sodium peroxide [P6₃/mmc], N_O center, 1 out of 16 by r²SCAN+D3(BJ) -> net magnetic moment of the simulation cell (spin only) 1 Bohr magnetons, largest single-site spin moment (m_max) 0.427 Bohr magnetons
Mg₂Pt₄Pd₂B [I4/mmm], (101)-oriented surface, 13.9 Å slab by hybrid DFT (HSE06) (remark: doubtful: it includes the strain energy of another functional's geometry) -> surface energy 1.70 J m-2
CuNiO₂ [C2/m] by CHGNet 0.3.0 (machine-learned potential) -> V/N 11.1 Å³ per atom
ullmannite-type IrSbSe by hybrid DFT (HSE06) -> formation energy -0.68 eV/atom
ordered In₀.₆Al₀.₄P [C2/m] by vdW-DF2 -> electronic DOS in a window of about ±0.4 eV centered on the Fermi energy 0.448 states/eV per atom
rutile CrO2 [P42/mnm], (100) surface, 11.0 Å film by DFT (r2SCAN) -> magnetic moment per atom 0.67 μB per atom
Be₁₇Hf₂ [R-3m], neutral V_Be center (12-fold site), supercell of 38 atoms by hybrid DFT (HSE06) -> electronic DOS in a window of about ±0.4 eV centered on the Fermi energy 0.153 states/eV per atom
Y₅HfN₆ [C2/m], (010)-oriented surface, 10.1 Å slab by DFT (r2SCAN) -> mean nearest-neighbour distance 2.239 Å, extent of the slab's atomic coordinates along the surface normal 8.411 Å, minimum distance between any two atoms 2.064 Å
Pt₇Sn₃ [C2/m], (100)-oriented surface, 15.2 Å slab by rMS-RPBEl -> electronic DOS in a window of about ±0.2 eV centered on the Fermi energy 0.323 states/eV per atom
ThSi2-type yttrium disilicide [I4₁/amd], K_Y center, doped with 10% potassium by DFT (r2SCAN) -> unit-cell parameter a 4.060 Å, unit cell dimension c 14.17 Å, average bond length at the dopant site (12 nearest neighbors) 3.142 Å, ΔV/V (per-atom volumes) 1.468 %
ordered K₁.₅Na₀.₅AuBi [Pm], Ag_Au center, doped with 25% silver by DFT (LDA) -> computed largest eigenvalue gap in the neighborhood of the Fermi level 0.600 eV, computed HOMO-LUMO gap 0.600 eV
Sc8C3N [R-3m], neutral Sc vacancy (next to 2 C and 1 N), 24-atom cell by HSE03 -> electronic DOS in a window of about ±0.4 eV centered on the Fermi energy 0.484 states/eV per atom
LaCo2P2 [P4/nmm], (100) surface, 6.0 Å film by DFT (r2SCAN) (remark: doubtful) -> surface energy 1.29 J m-2
Sn₅Ge₂Si₅ [Pm] by BEEF-vdW -> electronic DOS in a window of about ±0.4 eV centered on the Fermi energy 0.110 states/eV per atom
Fe8Al7Pt [Cmmm], middle pair by DFT (PBEsol) -> minimum distance between the two platinum atoms 4.046 Å
RuCoGaGe [F-43m] by SevenNet-0 (machine-learned potential) -> V/N 13.1 Å³ per atom
Ru₂Ni₃Cu₂ [R3m] by DFT (PBEsol) -> V/N 11.7 Å³ per atom
CuZrI₆ [C2] by HSE06+D3(BJ) -> computed largest eigenvalue gap in the neighborhood of the Fermi level 1.407 eV, computed HOMO-LUMO gap 0.947 eV, largest single-site spin moment (m_max) 0.399 Bohr magnetons
HfCoNiGa [F-43m], Hg_Ga center, 1 out of 8 by PBEsol+DMFT -> largest local d moment surviving at long times in the paramagnet 0.522 Bohr magnetons, maximum equal-time d-shell moment 1.468 Bohr magnetons
Li2CaBr4 [C2/m], (110) surface, 8.1 Å film by DFT (r2SCAN) -> surface energy 0.25 J m-2
ZrTiSe2Te2, sheet by hybrid DFT (HSE06) -> EA 4.99 eV
Pt₂B [P6₃/mmc], In_Pt center, 1 out of 16 by hybrid DFT (HSE06) (remark: doubtful: it includes the strain energy of another functional's geometry) -> ΔE_sub -0.49 eV
Sr₂Mg₆Sn₃ [P31m], neutral Mg_Sn center, supercell of 33 atoms by DFT (r2SCAN) -> mean radial displacement of the defect's first coordination shell (positive outward) 0.032 Å, maximum displacement of a host atom from its unrelaxed position 0.171 Å
YNbSn [P4/nmm], (100)-oriented surface, 8.3 Å slab by HISS -> work function φ 3.82 eV
Sr3CaAg4 [P4/mmm], neutral Sr vacancy (site 2 of 3), 32-atom cell, from the pure elements by hybrid DFT (HSE06) (remark: doubtful: it includes the strain energy of another functional's geometry) -> defect formation energy 1.31 eV
Ta₃V₂C₅ [C2/m], (100)-oriented surface, 8.9 Å slab by r²SCAN+SOC -> work function φ 4.22 eV
HfRhZn2 [Cmm2] by PET-MAD-S 1.6 (machine-learned potential) (remark: doubtful: it relaxed to a cell whose proportions differ from the given one's by over 8%) -> compression modulus 114 GPa
GeSi5 [C222], neutral Si vacancy (site 1 of 7), 48-atom cell, Si-rich by MS-PBEl (remark: doubtful: it includes the strain energy of another functional's geometry) -> defect formation energy 4.12 eV
2H-barium nickelate, Mo_Ni center, 1 out of 6 by DFT (r2SCAN) -> unit-cell parameter a 5.703 Å, unit cell dimension c 4.851 Å, average bond length at the dopant site (6 nearest neighbors) 1.932 Å, ΔV/V (per-atom volumes) 3.292 %
TiPd₂ [I4/mmm] by DFT (r2SCAN) -> unit-cell parameter a 3.251 Å, unit cell dimension c 8.674 Å; vs expt.: a = 3.24, c = 8.48 Å (MoSi2 type)
Fr₂NbBr₆ [Fm-3m] by r²SCAN+SOC -> electronic DOS in a window of about ±0.2 eV centered on the Fermi energy 1.215 states/eV per atom
CsTlTeSe₂ [C2/m], (010)-oriented surface, 8.1 Å slab by r²SCAN+rVV10 -> computed direct band gap 0.320 eV